Calculated properties

Ti2NAs (R3m, rhombohedral), neutral As vacancy, simulation box of 28 atoms | HISS | mean density of states in a window of roughly ±0.4 eV centred on EF 0.301 states/eV per atom